{"formula": "Au₂GeHgTe₄", "sg": "#121", "case": "-1% uniaxial strain along [100]", "xc": "OFR2", "density of states within about 0.2 eV of the Fermi energy [states/eV per atom]": 0.136}
{"formula": "AuNiSn", "sg": "#139", "xc": "vdW-DF3-opt1", "density of states within about 0.2 eV of the Fermi energy [states/eV per atom]": 0.662}
{"formula": "Al₃CuPtRh", "sg": "#25", "xc": "r2SCAN", "density of states within about 0.2 eV of the Fermi energy [states/eV per atom]": 0.418, "orientationally averaged unscreened plasma frequency [eV]": 5.095, "direction-averaged resistivity scaling figure of merit (ρ0λ) [10⁻¹⁶ Ω m²]": 12.29}
{"formula": "Ru2Rh2Co", "sg": "Immm", "xc": "HSE06", "density of states within about 0.2 eV of the Fermi energy [states/eV per atom]": 0.679, "electron spin polarization in an energy window around EF [%]": 16.74, "highest spin magnetic moment among all atomic sites [Bohr magnetons]": 2.203}
{"formula": "RuW2C2N", "sg": "Amm2", "xc": "SOGGA", "density of states within about 0.2 eV of the Fermi energy [states/eV per atom]": 0.293}
{"formula": "BaLaTe₂", "sg": "#166", "xc": "LDA", "density of states within about 0.2 eV of the Fermi energy [states/eV per atom]": 0.482, "⟨vF⟩ [10⁵ m/s]": 5.476}
{"formula": "NbNi₂", "sg": "#191", "case": "at 12 GPa", "xc": "MS0", "density of states within about 0.2 eV of the Fermi energy [states/eV per atom]": 1.239, "⟨vF⟩ [10⁵ m/s]": 3.534}
{"formula": "L12 AgPd₃", "case": "-0.75% biaxial strain in the (001) plane", "xc": "r2SCAN", "density of states within about 0.2 eV of the Fermi energy [states/eV per atom]": 0.988, "strain energy Es [meV atom⁻¹]": 0.822, "⟨σ∥⟩ (tension positive) [GPa]": -1.146}